Pb4S2SeTe (R3m, no. 160), (11-20) slab, slab thickness = 11.0 Å; r2SCAN0; EA 3.4 eV
Mn3Ir, (0001) film, about 8 Å thick; DFT-LDA; computed VBM–CBM gap 0.0 eV
high-temperature tetragonal niobyl phosphate; GGA-PBEsol (remark: doubtful); m_e* 1.64 m₀
LaCu2Si2 (I4/mmm, no. 139), (100) slab, slab thickness = 4.1 Å; GGA-PBEsol; work function φ 3.8 eV
Cd3Hg2Se2Te3 (Cm, no. 8), Ag-for-Hg substitution (Ag_Hg) (next to 4 Te), 1 of 6 replaced; GGA-PBEsol; computed energy gap between occupied and unoccupied states 0.000 eV
BeZnSe2 (P3m1, no. 156); GGA-PBEsol; cell length a 3.798 angstrom; lattice parameter c 6.290 angstrom
NiSnSb2 (R3m, no. 160), (11-20) slab, slab thickness = 6.3 Å; PET-OMat-S (machine-learned potential); surface energy γ 0.2 J/m²
CaCo2As2 (I4/mmm, no. 139), (101) slab, slab thickness = 11.2 Å; r2SCAN meta-GGA (remark: doubtful); work function φ 4.5 eV
GeSiN2O (P2_1, no. 4), (001) slab, slab thickness = 9.6 Å; GGA-PBEsol; VBM depth below vacuum 6.5 eV
TiSnSe (P3m1, no. 156), In-for-Sn substitution (In_Sn), doped with 11.1% indium; GGA-PBE; density of states N(E) averaged over approximately E_F ± 0.4 eV 0.622 states/eV per atom
ε-gallium monoselenide; PBE+D3(BJ); cell length a 3.773 angstrom; lattice parameter c 15.84 angstrom; density 5.056 g/cm3; mean nearest-neighbour (NN) spacing 2.460 angstrom; average interlayer spacing 7.922 angstrom; vs measured: a = 3.755 Å (ε); GaSe (phase not stated): density = 5 g/cm³
ordered Si0.5Ge2.5N4 (R-3m, no. 166); PET-OMat-S+D3(BJ) (machine-learned potential); volume 10 Å^3/atom
NiCdSn2, (10-10)-cut slab, roughly 7 angstroms thick, using the ordered phase's crystallographic axes, outermost tin atoms replaced by gallium; DFT-LDA; work function φ 4.3 eV
Cd2HgTe3 (Pm, no. 6); r2SCAN meta-GGA; formation energy from the elements -0.4 eV per atom
ordered Cd0.25Zn0.75O (P3m1, no. 156), (11-20) slab, slab thickness = 5.0 Å; DFT-LDA (remark: doubtful: it includes the strain energy of another functional's geometry); surface energy γ 1.0 J/m²
ordered GeTe0.75Se0.25, 2D slab; r2SCAN meta-GGA; VBM depth below vacuum 4.4 eV
B2 cobalt monoaluminide (Pm-3m, no. 221); GGA-PBEsol (remark: doubtful); density of states N(E) averaged over approximately E_F ± 0.4 eV 0.428 states/eV per atom
TaWMoN3 (R3, no. 146), neutral antisite Ta on the Mo sublattice (Ta_Mo), 24-atom cell, μ_i = μ_i(pure element); DFT-LDA (remark: doubtful: it includes the strain energy of another functional's geometry); energy of formation -1.7 eV
gallium monotelluride (GaTe), neutral Te vacancy (V_Te) in a sheet, 36 atoms per supercell; r2SCAN meta-GGA; computed largest spacing between adjacent energy levels near the Fermi level 0.781 eV; computed energy gap between occupied and unoccupied states 0.781 eV
Ga2Al2PAs3 (P1, no. 1); GGA-PBE; computed largest spacing between adjacent energy levels near the Fermi level 0.877 eV; computed energy gap between occupied and unoccupied states 0.877 eV
aluminium antimonide (AlSb), (110)-cut slab, roughly 9 Å in thickness, outermost Sb sites occupied by P; r2SCAN meta-GGA; computed VBM–CBM gap 1.0 eV
TiWGe2Si2 (C2, no. 5), (100) slab, slab thickness = 4.2 Å; GGA-PBEsol; work function φ 4.7 eV
VPtSi (F-43m, no. 216), (110) slab, slab thickness = 4.1 Å; DFT-LDA; magnetic moment 0.3 μ_B/atom
CrCo2Al (Fm-3m, no. 225), (110) slab, slab thickness = 8.0 Å; GGA-PBEsol (remark: doubtful); work function φ 5.0 eV
YScTa2O8 (P2, no. 3), neutral Li interstitial (Li_i), 24 atoms per supercell; GGA-PBEsol; computed largest spacing between adjacent energy levels near the Fermi level 4.044 eV; computed energy gap between occupied and unoccupied states 0.000 eV
molybdenum mononitride (MoN) (P6_3/mmc, no. 194), neutral Mo vacancy (V_Mo) (site 1 of 2), 32-atom supercell at -0.8% equibiaxial strain parallel to (0001), Mo-rich growth conditions; optB88-vdW (remark: doubtful: it includes the strain energy of another functional's geometry); energy of formation 0.8 eV
AlVO4 (I-4m2), Pb substituting for Al, 1 in 5; GGA-PBE (remark: doubtful); mean distance between the dopant and its 6 nearest neighbours 2.267 angstrom
ordered WS1.5Se0.5 (Pmn2_1, no. 31), 2D slab, 2 ML; DFT-LDA; hole effective mass (harmonic mean over directions) 0.955 m₀
Ta2NbVO10 (Pm, no. 6); revPBE (remark: doubtful); m_e* 1.58 m₀
MgCd2ZnS4 (P3m1, no. 156); GGA-PBEsol; cell length a 4.006 angstrom; lattice parameter c 13.13 angstrom; density 4.028 g/cm3; mean nearest-neighbour (NN) spacing 2.428 angstrom; shortest interatomic distance 2.323 angstrom
NbCo2Al (P4/mmm), neutral Al-on-Nb antisite, 32-atom cell; GGA-PBEsol; density of states N(E) averaged over approximately E_F ± 0.4 eV 0.783 states/eV per atom
In3GaTe2Se2 (P3m1, no. 156), I-for-Te substitution (I_Te) (next to 3 In), doped with 25% iodine; PBE+D3(BJ); mean distance between the dopant and its 3 nearest neighbours 3.109 angstrom; change in cell volume per atom -1.024 %